With r²SCAN+rVV10//rev-vdW-DF2, we obtain for the reaction RhCl(CO)2* + AlH3* → AlH3Cl* + Rh(CO)2* on Al/Rh-terminated RhAl(110) (remark: the same calculation in rev-vdW-DF2 missed its lab check; further bonds break past the saddle) an activation energy relative to the separately adsorbed reactants of 0.91 eV. With optB88-vdW//rev-vdW-DF2, we obtain for the NH$_3$* + F* → NH$_2$* + HF* step on the (110) surface of Mo (remark: the same calculation in rev-vdW-DF2 missed its lab check) an activation energy relative to the separately adsorbed reactants of 1.02 eV. With r²SCAN+rVV10//rev-vdW-DF2, we obtain for adsorbed HI + adsorbed O → adsorbed OH + adsorbed I over Ru(0001) (remark: the same calculation in rev-vdW-DF2 missed its lab check) an activation energy relative to the separately adsorbed reactants of 0.02 eV. With r²SCAN+rVV10//rev-vdW-DF2, we obtain for the surface reaction TiI4(ads) + SiI3(ads) → TiI3(ads) + SiI4(ads) on Si-terminated C54 TiSi2(111) (remark: the same calculation in rev-vdW-DF2 missed its lab check; close to its periodic image, so may depend on the cell's size) an activation energy relative to the separately adsorbed reactants of 0.75 eV. With r²SCAN+rVV10//rev-vdW-DF2, we obtain for the CHCHCHCCHCO* + O* → CCHCHCCHCO* + OH* step on the (111) surface of Ir (remark: the same calculation in rev-vdW-DF2 missed its lab check) an activation energy relative to the separately adsorbed reactants of 1.93 eV. With optB88-vdW//rev-vdW-DF2, we obtain for the reaction Ni(Me-amd)2* + H* → Ni(Me-amd)* + HMe-amd* on Al/Ni-terminated NiAl(110) (HMe-amd: N,N'-dimethylacetamidine, Me-amd: N,N'-dimethylacetamidinate) (remark: the same calculation in rev-vdW-DF2 missed its lab check; the saddle is only one stage's, and another may be higher; DFT didn't follow the whole path) an activation energy relative to the separately adsorbed reactants of 1.24 eV. Calculations on the reaction Rh(MeCp)(chd)* + O* → Rh(cyclo[CH2CHCHCHCHCH])(MeCp)* + OH* on Rh(211) (chd: 1,3-cyclohexadiene) with RPBE//rev-vdW-DF2 yield an activation energy relative to the separately adsorbed reactants of 0.87 eV. Calculations on the AlH(CH$_3$)$_2$ + IrCl(CO)$_3$ → AlH(CH$_3$)$_2$Cl + Ir(CO)$_3$ reaction with all species adsorbed on Al/Ir-terminated IrAl(110) with rev-vdW-DF2 (remark: this method missed its lab check; a bond is so stretched that an adsorbate may be little more than its pieces; the barrier may be far too high, as the path may not begin at the reactant's lowest pose; only an estimate, as no saddle converged) yield an activation energy relative to the separately adsorbed reactants of 0.73 eV. Calculations on amidinate-to-amidine conversion on Cu(111) (iPr-amd* + HCOOH* → HiPr-amd* + HCOO*) (HiPr-amd: N,N'-diisopropylacetamidine, iPr-amd: N,N'-diisopropylacetamidinate) with optB88-vdW//rev-vdW-DF2 (remark: the same calculation in rev-vdW-DF2 missed its lab check) yield an activation energy relative to the separately adsorbed reactants of 0.07 eV. With rev-vdW-DF2, we obtain for the reaction Ir(acac)(CO)2* + H* → Ir(CO)2* + Hacac* on Si-terminated IrSi(011) (axes b < a < c) (Hacac: acetylacetone (enol), acac: acetylacetonate) (remark: this method missed its lab check; only an estimate, as no saddle converged) an activation energy relative to the separately adsorbed reactants of 1.30 eV. Calculations on AlH3I(ads) + TiI3(ads) → TiHI3(ads) + AlH2I(ads) on Al-terminated γ-TiAl(110) with RPBE//rev-vdW-DF2 (remark: a bond is so stretched that an adsorbate may be little more than its pieces; the saddle is only one stage's, and another may be higher; DFT didn't follow the whole path) yield an activation energy relative to the separately adsorbed reactants of 0.54 eV. Calculations on adsorbed NH$_3$ + adsorbed Cl → adsorbed NH$_2$ + adsorbed HCl on Al-terminated θ-CuAl$_2$(001) with r²SCAN+rVV10//rev-vdW-DF2 (remark: the same calculation in rev-vdW-DF2 missed its lab check; a lower minimum lies just before the saddle) yield an activation energy relative to the separately adsorbed reactants of 1.78 eV.